First-principles data

Task: estimate the r2SCAN on r2SCAN+rVV10 geometries result for a surface W atom (bonded to 10 W, and to C of the adsorbate; 0.1 Å above the adsorbate-free surface's top heavy atom; one of 2 alike) beside intact adsorbed 3-hexyne on clean W(110) surface (surface coverage 0.88 nm⁻²).
Answer: W Bader charge (ground state) 0.31 e and q$_{Bader}$(W) with the core hole (hole charge included) -0.27 e

Q: What does HSE06 ΔSCF on r2SCAN+rVV10 geometries give for a Si atom (in C6H15O3Si; bonded to H and 3 O) of reacted Si(OEt)4 (split into C6H15O3Si (on Si) and C2H5O (on Si)) on bare Si(100), with buckled dimers (p(2×2)) (coverage 0.85 per nm²) (remark: not checked against measurements; other products may be lower)?
A: The core-level Si 2p3/2 binding-energy shift (relative to Si bonded to 4 O in gaseous Si(OEt)4) is 0.66 eV.

Task: estimate the LAK on r2SCAN geometries result for an O atom (bonded to 1 In and 2 Ga; 3.12 Å from the defect) at an O vacancy holding two H (charge +2; as one H on metal and a hydroxyl; the missing O was bonded to 2 Ga and 1 Zn; nearest metals Ga at 1.8 Å, Ga at 1.9 Å, Zn at 2.5 Å, Zn at 3.9 Å and Ga at 3.9 Å) in amorphous InGaZnO4 (remark: such values missed their lab check; a learned potential made the glass).
Answer: ¹⁷O quadrupolar coupling constant C_Q 5.17 MHz

Task: estimate the r2SCAN meta-GGA result for C2/m β-Ga$_{2}$O$_{3}$ with 1.67% Zr substitution on the Ga sublattice (6.3×10²⁰ dopants/cm³) (ordered neutral dopants, site CN = 6 (O neighbors), undoped-host lattice (r2SCAN), w/o SOC) (remark: not checked against measurements).
Answer: E$_{V}$(doped) − E$_{V}$(undoped) with the host cores aligned -0.027 eV, unfolded spectral weight of the valence band maximum 97 %, fraction of the valence band edge state on zirconium 0.0 %, E$_{C}$(doped) − E$_{C}$(undoped) with the host cores aligned 0.025 eV, Bloch character retained by the conduction band edge 98 % and percentage contribution of zirconium to the conduction band minimum (CBM) 0.4 %

Task: estimate the ωB97X-D3(BJ) result for the transition state of the gas-phase reaction Hf(CH3O)3Cp + Si(OH)2(OSiH3)2 → Hf(OSi(OH)(OSiH3)2)(CH3O)3 + CpH (singlet path; second reactant: a molecular model of a geminal silanol; surface modeled: silica).
Answer: length of the Hf-C bond being cleaved 2.59 angstrom, breaking-bond Hf-C MBO 0.62, length of the H-O bond being cleaved 1.26 angstrom, breaking-bond H-O MBO 0.35, forming Hf–O bond length 2.11 angstrom and Mayer bond order of the incipient Hf···O bond 0.59

Q: What does r2SCAN + T-matrix and Boltzmann transport give for B replacing Mg in magnesium oxide (MgO) (charge state +1, off-center B, free-carrier scattering neglected, defect concentration 1×10²⁰ cm⁻³) (remark: this method missed its lab check on dopants that give free carriers; the defect's scattering is probably a little low)?
A: The ⟨τ$_{ph}$-def⁻¹⟩ at 2 THz is 1.1 ns⁻¹, the ⟨τ$_{ph}$-def⁻¹⟩ at 3 THz is 5.3 ns⁻¹, the ⟨τ$_{ph}$-def⁻¹⟩ at 4 THz is 16 ns⁻¹, the ⟨τ$_{ph}$-def⁻¹⟩ at 6 THz is 150 ns⁻¹, the ⟨τ$_{ph}$-def⁻¹⟩ at 8 THz is 150 ns⁻¹ and the ⟨τ$_{ph}$-def⁻¹⟩ at 12 THz is 210 ns⁻¹.

Q: What does PBE0-D3(BJ)//ωB97X-D3(BJ) give for the gas-phase DEA reaction NbH$_{4}$ + e⁻ → NbH$_{3}$ + H⁻ (remark: not checked against measurements; a structure keeps a stray imaginary mode)?
A: The 0 K thermochemical limit for the reaction is 2.04 eV.

Q: What does RPBE ΔSCF on r2SCAN+rVV10 geometries give for a Cl atom (in Cl3Si; bonded to Si, and to Ru of the surface; one of 2 alike) of reacted SiCl4 (split into Cl3Si (on Ru) and Cl (on Ru)) on clean Ru(0001) surface (surface coverage 0.99 nm⁻²) (remark: its lab check passed, but had no case like this; other products may be lower)?
A: The Cl 2p3/2 core-level binding energy relative to E$_{F}$ (calibrated against one experimental peak) is 199.16 eV.

Q: What does HSE06-D3(BJ)//r2SCAN+rVV10 with a ωB97M-V cluster correction give for the reaction GeH4(g) → GeH3* + H* (dissociative adsorption; GeH3 goes to the Si atom and H to the Ge atom) at two bonded surface atoms (bare Si and bare Ge) on H-terminated Si(110) except at the reaction site (1.25 nm² simulation cell) (remark: not checked against measurements; one fragment hasn't reached its own site; other bonds change too)?
A: The E(product) − E(separated reactants) is -0.82 eV.

Q: What does HSE06 hybrid DFT give for Ga replacing Si in orthorhombic disilicon dinitride oxide (Si$_{2}$ON$_{2}$) (space group Cmc2$_{1}$, No. 36) (remark: a lower state may be missing; the host's gap may be too narrow; not checked against measurements)?
A: The (0/−) level relative to the valence band maximum is 0.78 eV, the (0/−) level's depth below the conduction band minimum is 5.82 eV, the (−/3−) level relative to the valence band maximum is 6.24 eV and the (−/3−) level's depth below the conduction band minimum is 0.35 eV.

Q: What does r2SCAN+rVV10//rev-vdW-DF2 give for the reaction Mo(PhEt)2* → Mo(PhEt)* + PhEt* on Mo(110) precovered with 9.1 H per nm² (1.75 nm² cell, PhEt: ethylbenzene) (remark: the same calculation in rev-vdW-DF2 missed its lab check on clean surfaces' barriers; the path may rise further; only an estimate, as no saddle converged)?
A: The E$_{a}$ from the adsorbed reactant is 1.06 eV.

Task: estimate the optB88-vdW//rev-vdW-DF2 result for AlH$_{3}$ on Al-terminated RuAl(100) (remark: the same calculation in rev-vdW-DF2 missed its lab check on binding energies).
Answer: harmonic-oscillator adsorption free energy at 10 Pa, 200 °C -1.09 eV, harmonic-oscillator adsorption free energy at 10 Pa, 300 °C -0.84 eV and harmonic-oscillator adsorption free energy at 10 Pa, 400 °C -0.58 eV

Q: What does PBEsol + Landauer transport give for the fcc Cu(111) / 1 atomic plane of bcc Ta(110) / fcc Cu(111) junction (layers given from bottom to top, coincidence supercell of 14:10:14 surface cells, strain ≤ 2.1%, close-packed directions rotated by 9° then 9° from one crystal to the next, both leads in the same orientation) (remark: the same calculation in r2SCAN missed its lab check on sharp joins of pure metals; an idealized interface; a layer is distorted or partly rebuilt; a lower structure may exist)?
A: The resistance–area product (RA) is 0.976 fΩ m², the electron reflection coefficient R (mean) is 52.1 % and the ballistic Landauer conductance per unit area is 0.5342 ×10¹⁵ S/m².

Task: estimate the r2SCAN + Kubo-Greenwood on PBEsol geometries result for Ni randomly substituted for Al in orthorhombic Al$_{3}$Ni (space group Pnma, No. 62) (8% of Al sites, equivalent to 6.2 per 100 total lattice sites, no thermal vibrations, isotropic average) (remark: not checked against measurements; the lattice partly rebuilt itself on relaxing; a cell changed shape, which a film might not allow).
Answer: residual resistivity ρ$_{0}$ 64.6 μΩ·cm and residual resistivity per unit defect concentration 10 μΩ cm per % of sites

Task: estimate the r2SCAN on HSE06 geometries result for a complex of a vacancy on the O sublattice and interstitial H in α-alumina (space group R$\bar{3}$c, No. 167) (charge 0, spin 1/2, about C1 symmetry, nucleus: Al with 5 O at 1.85 to 2.07 Å, 2.72 Å from the atom with the most spin) (remark: this charge is never the stable one; the isotropic part lacks core polarization).
Answer: ²⁷Al Fermi contact coupling A$_{iso}$ 321 MHz and ²⁷Al dipolar hyperfine coupling b (A$_{∥}$ = a$_{iso}$ + 2b) 17.2 MHz

Q: What does r2SCAN+rVV10//rev-vdW-DF2 give for the reaction SiI2N(C(CH3)(NCH(CH3)2))(CH(CH3)2)* → SiIN(C(CH3)(NCH(CH3)2))(CH(CH3)2)* + I* on Si-terminated CoSi2(111) (remark: the same calculation in rev-vdW-DF2 missed its lab check)?
A: The E$_{a}$ from the adsorbed reactant is 0.09 eV.

Task: estimate the B2GP-PLYP-D3(BJ)//ωB97X-D3(BJ) result for the gas-phase dissociative ionization e⁻ + nPrCHO → CH3CH2CHCHO⁺ (rearranged) + H + 2 e⁻ (parent molecule: butanal) (remark: this method's mean absolute error is over its lab check's limit).
Answer: 0 K thermochemical limit for the reaction 10.53 eV

Q: What does transition-state theory on r2SCAN+rVV10 (no better than guessing on published processes) give for the initial uptake of tricarbonyl(trimethylenemethane)ruthenium after the inhibitor thiophene (100 Pa; a full layer wherever it stays) on bare Ru(0001) versus methylated amorphous SiO$_{2}$ (a model of SiOCH), with 2.8 Si-CH$_{3}$ and 1.4 OH per nm² (gas-phase precursor at a pressure of 10 Pa) (remark: this method missed its lab check on sticking probabilities; first steps on ideal surfaces, not a film's selectivity; one patch of a glass that a learned potential made; the slab may have a lower form; this approach missed its lab check on selectivity; uptake on Ru(0001) may be too high; uptake on SiOCH may be too low)?
A: The log10(R_Ru(0001)/R_SiOCH) for uptake at 150 °C is 8.9.

Q: What does DFT (PBEsol) give for D022 titanium trialuminide (r2SCAN lattice parameters and atomic positions)?
A: The specific Sharvin conductance, (001) plane is 0.498 ×10¹⁵ S/m², the specific Sharvin conductance, (100) plane is 0.548 ×10¹⁵ S/m², the specific Sharvin conductance, (110) plane is 0.489 ×10¹⁵ S/m², the specific Sharvin conductance, (101) plane is 0.543 ×10¹⁵ S/m² and the specific Sharvin conductance, (111) plane is 0.500 ×10¹⁵ S/m².

Q: What does r2SCAN with HSE06 band edges give for Zn replacing Si in β-silicon nitride (space group P6$_{3}$/m, No. 176) (optimal growth conditions for doping, Zn at -0.19 eV and Si at -1.6 eV on a chemical-potential scale where the pure elements are 0) (remark: an unsure finite-size correction; not checked against measurements)?
A: The formation energy (charge -4, Fermi level at VBM) is 19.87 eV.

Task: estimate the optB88-vdW//rev-vdW-DF2 result for the reaction ScCpCl* → ScCl* + (Cp)* on Sc/Si-terminated ScSi(010) (axes c < a < b) (remark: this method puts whole depositions too far uphill; the program warned about an electronic state).
Answer: reaction energy with each species adsorbed separately 0.98 eV

Q: What does scalar-relativistic Hartree-Fock give for a pair of neutral Ti and Lu atoms in vacuum (lowest-lying state found, measured from the free-atom dissociation limit) (remark: not checked against measurements)?
A: The V(r = 2.2 Å) is 1.679 eV.

Task: estimate the optB88-vdW//rev-vdW-DF2 result for BOC(CH$_{3}$)(CHC(CH$_{3}$)(O))_ad → acac_ad + B_ad on iridium (211) (acac: acetylacetonate) (remark: not checked against measurements).
Answer: reaction energy with each species adsorbed separately 0.21 eV

Q: What does CCSD(T)//PBE0-D3(BJ) give for the gas-phase reaction TeEt2 + NH3 → TeEt(NH2) + C2H6 (remark: not checked against measurements)?
A: The reaction enthalpy ΔH$_{r}$ at T = 298 K is 21.5 kJ mol⁻¹.